DFT results

surface reaction RhCl(CO)2_ads → Rh(CO)2_ads + Cl_ads on single-crystal Rh(111) / rev-vdW-DF2 (remark: this method puts whole depositions too far uphill) / reaction energy (each species adsorbed separately) -0.25 eV
initially bare amorphous HfO2, after adsorbing 2.5 HF per nm², reaction HF(g) → HF(surface, split or whole), 1.20 nm² cell / RPBE//r2SCAN+rVV10 (remark: not checked against measurements; a rebuilt layer, which a real surface needn't reach; one patch of a glass that a learned potential made) / mean reaction energy (from zero up to this coverage) -1.58 eV / mean reaction energy (from 0.8 per nm² up to this coverage) -1.32 eV
amorphous Si3N4 with 4.3 NH2 and 4.3 NH per nm², reaction Mo(PhEt)2 → Mo(PhEt)* + PhEt (Mo(PhEt)2 = bis(ethylbenzene)molybdenum) at a full inhibitor layer of acetic acid (bound by AcOH + NH2* → C2H3O2* + NH3; 4.3 per nm²), less one molecule per cell,, 1.16 nm² cell / ωB97M-V//r2SCAN+rVV10 (remark: not checked against measurements; its edge-sharing tetrahedra may be unusually reactive; one patch of a glass that a learned potential made; other bonds change too; the slab has a lower form) / reaction energy (from the separated reactants to the separated products) 0.87 eV
the third intermediate in the aqueous cleavage of the Si-N bond of Si(NHSiH3)2F-NHSiH3 (a cluster model of silicon nitride) by HF with HCl, 3 further explicit waters, etchant at 1 mol/L, its parts already together, associative path; at this point: adduct / ωB97M-V/SMD//B3LYP-D4 / Si-N Wiberg bond order (bond to the leaving group) 0.46 / intrinsic atomic orbital charge on the central Si 1.83 e / intrinsic atomic orbital charge on the leaving N -0.92 e / Si-O Wiberg bond order (new bond) 0.43
an isolated pair of neutral Sn and Tl atoms, lowest electronic state found, spin-unrestricted / scalar-relativistic r2SCAN / net number of unpaired spins (0.4 Å apart) 1 / net number of unpaired spins (0.45 Å apart) 1 / net number of unpaired spins (0.5 Å apart) 1 / net number of unpaired spins (0.7 Å apart) 1 / net number of unpaired spins (0.8 Å apart) 1 / net number of unpaired spins (0.9 Å apart) 1
L12 Pt3Y / RPBE + Boltzmann transport with electron-phonon scattering (remark: the same calculation in r2SCAN missed its lab check on Hall coefficients for a constant mean free path) / ordinary weak-field Hall coefficient at 295 K (negative if electron-like) 2.65 ×10⁻¹⁰ m³/C / phonon-limited Hall mobility at 295 K 17 cm²/(V s)
zincblende GeSi [F-43m], Zn_Ge / r2SCAN with HSE06 band edges (remark: a charge may not be stable) / transition level above valence band (-1/-2) 0.45 eV / transition level below conduction band (-1/-2) 0.64 eV
single Li atom on free-standing monolayer 1H-WS2 with one S of the top layer substituted by O / rev-vdW-DF2 on r2SCAN+rVV10 geometries (remark: not checked against measurements) / barrier to pass through the sheet from where it lands (from above) 5.47 eV / barrier to pass through the sheet from where it lands (from below) 5.09 eV
splitting of chemisorbed CH3O into adsorbed HCHO and a hydrogen adatom on Al-terminated RuAl(100) / RPBE//rev-vdW-DF2 (remark: not checked against measurements) / reaction energy (each species adsorbed separately) 0.54 eV
bare Cu(111), C atom (bonded to H, C and N; 3.0 Å above the adsorbate-free surface's top heavy atom) of intact adsorbed imidazole, coverage 1.14 per nm² / RPBE ΔSCF on r2SCAN+rVV10 geometries (remark: its lab check passed, but had no case like this; the hole is probably overscreened in this small cell) / core-level C 1s binding energy (from the Fermi level, calibrated to one measured line) 285.75 eV
Si(CH3)2(OH)–CH3 + HF (aqueous Si–C cleavage, low-k organosilicate cluster model), extra explicit H2O: 3, etchant: 1 mol/L, mechanism: dissociative / ωB97M-V/SMD//B3LYP-D4 (remark: this method missed its lab check) / gas-phase electronic part of the Gibbs energy barrier at 25 °C 153.2 kJ/mol / continuum solvation part of the Gibbs energy barrier at 25 °C -32.0 kJ/mol / zero-point part of the Gibbs energy barrier at 25 °C -5.4 kJ/mol / thermal enthalpy part of the Gibbs energy barrier at 25 °C 3.6 kJ/mol / entropic (-TΔS) part of the Gibbs energy barrier at 25 °C 38.6 kJ/mol
the reaction SiO* → O* + Si* on Al/Ni-terminated NiAl(110) / r2SCAN+rVV10//rev-vdW-DF2 (remark: not checked against measurements) / reaction energy (each species adsorbed separately) 0.10 eV
Al on Ga's site with added F near the interface of amorphous SiO2 on amorphous InGaZnO4 (model 2), 6.4 Å into the amorphous InGaZnO4 from interface 1 / DFT-r2SCAN (remark: one site in one model; shallow levels aren't counted; the passivant doesn't stay bonded at the defect; includes a wider rearrangement of the stack; a charge that is stable in HSE06 wasn't tried in r2SCAN; its depth differs with its charge) / stable charge with the Fermi level at the VBM of amorphous InGaZnO4 1 e / stable charge with the Fermi level at the CBM of amorphous InGaZnO4 -1 e
a-InGaZnO (In:Ga:Zn = 3:1:1), H atom (neighbours Zn at 1.68 Å (which has 3 O), In at 1.84 Å (5 O); nearest O at 2.73 and 2.78 Å) at an O vacancy holding two H (charge 0; as two H on metals; the missing O was bonded to 3 In; nearest metals In at 2.0 Å, In at 2.2 Å, In at 2.5 Å, Zn at 2.6 Å and In at 3.6 Å) / DFT-r2SCAN (remark: such values missed their lab check, which had only other elements; a learned potential made the glass) / quadrupole coupling C_Q of ²H 0.072 MHz / field-gradient asymmetry η 0.18
decomposition of an adsorbed EtCp ligand to adsorbed cyclo[C(CH2CH3)CCHCHCH] and adsorbed H on Ru(10-15) / RPBE//rev-vdW-DF2 (remark: not checked against measurements) / reaction energy (each species adsorbed separately) 0.28 eV
gas-phase reaction of NiCl2 with NH3 giving the oxidative-addition product NiH(NH2)Cl2 / ωB97M-V on a saddle from the learned potential OrbMol-v2 (remark: not checked against measurements; DFT didn't confirm this saddle) / transition-state electronic energy relative to the separated reactants (triplet path) 243.6 kJ/mol